DFT results

Mg2Zn3S4Se (space group I-4m2), (1 0 0) surface plane, 3.9 Å thin film | DFT (r2SCAN) | IP 6.42 eV
Sr2Sc2O5 (space group C2/m), (0 1 0) surface plane, 4.1 Å thin film | HISS | IP 5.76 eV
InAl3As2Sb2 (space group P3m1), (11-20) surface plane, 6.4 Å thin film | MS-B86bl | IP 5.04 eV
Rb2LiAlF6 (space group P-3m1), (11-20) surface plane, 8.8 Å thin film | DFT (r2SCAN) | IP 7.60 eV
Ga3Al2P5 (space group C2), (1 0 0) surface plane, 4.3 Å thin film | HISS | IP 5.52 eV
SrCu2SiS4 (space group I-42m), (1 0 0) surface plane, 6.1 Å thin film | DFT (PBEsol) | IP 4.96 eV
Fr2NbSeBr5 (space group I4mm), (1 0 0) surface plane, 3.8 Å thin film | DFT (PBEsol) | IP 5.94 eV
Rb2NaRhBr6, (10-10) slab, ~13 Å thick, indexed on the ordered crystal's axes | MGGAC | IP 6.07 eV
Ta2SnO6 (space group C2/m), (010) surface, 7.7 Å film | hybrid DFT (HSE06) | IP 6.23 eV
In4GaP2As3 (space group C2), (100) surface, 14.0 Å film | HISS | IP 5.00 eV
Sn4TeS7, neutral tin vacancy (VSn) (next to 6 S) in a sheet, 36 atoms per supercell | HISS+SOC (remark: doubtful) | IP 6.93 eV
In2SiS3 (space group P-1), 2D form, N = 2 layers | hybrid DFT (HSE06) | IP 5.18 eV
Cs4RhO4 (space group C2/m), (0 1 0) surface plane, 9.9 Å thin film | DFT (r2SCAN) | IP 3.50 eV
RhSbS3, Ni substituting for Rh in a sheet, 1 in 8 | HSE06+SOC (remark: doubtful) | IP 5.66 eV
Ra2Sn (space group Fm-3m), (111) surface, 4.9 Å film | hybrid DFT (HSE06) | IP 2.33 eV
Be2Y2SiO7 (space group P-42_1m), (1 0 0) surface plane, 7.3 Å thin film | hybrid DFT (HSE06) | IP 6.73 eV
YScInN3 (space group Pmmn), (010) surface, 9.4 Å film | HISS | IP 4.56 eV
InAl4Sb5 (space group I-4m2), (100) surface, 8.8 Å film | revTPSS | IP 4.81 eV
Mg2Cd2S3Te (space group R3m), (11-20) surface, 6.3 Å film | DFT (r2SCAN) | IP 5.91 eV
AcHO2 (space group P21/m), (010) surface, 12.2 Å film | TPSS | IP 3.83 eV
Ca2CdAsSb (space group Cmc2_1), (1 0 0) surface plane, 4.4 Å thin film | DFT (r2SCAN) | IP 3.78 eV
CsK2CdF5 (space group Immm), (100) surface, 8.7 Å film | hybrid DFT (HSE06) | IP 7.05 eV
LiVSe2 (space group R3m), (11-20) surface, 6.7 Å film | DFT (PBEsol) | IP 5.12 eV
RbTlAu2I4 (space group I222), (001) surface, 13.0 Å film | SCAN+rVV10 (remark: doubtful: the result may owe much to the strain of another method's geometry) | IP 6.26 eV
titanium monosulfide (TiS) (space group I4_1md), (1 1 0) surface plane, 11.3 Å thin film | DFT (r2SCAN) | IP 3.24 eV
KTlCl2 (space group Fm-3m), (110) surface, 10.6 Å film | DFT (PBEsol) | IP 5.61 eV
VPO5 (space group P4/nmm), sheet, 1 layer | DFT-LDA | IP 7.94 eV
SrAu2SnS4 (space group I222), (1 0 0) surface plane, 9.7 Å thin film | hybrid DFT (HSE06) | IP 6.18 eV
KTlO2 (space group R-3m), (11-20) surface plane, 5.2 Å thin film | DFT (r2SCAN) | IP 4.78 eV
hexagonal beryllium nitride, (10-10) surface plane, 7.4 Å thin film | N12-SX | IP 5.55 eV
YHOSe (space group P2_1/m), (0 1 0) surface plane, 5.9 Å thin film | DFT (PBEsol) | IP 4.87 eV
BaH4O2Br2 (space group C2/c), (0 0 1) surface plane, 7.6 Å thin film | DFT (PBEsol) | IP 6.57 eV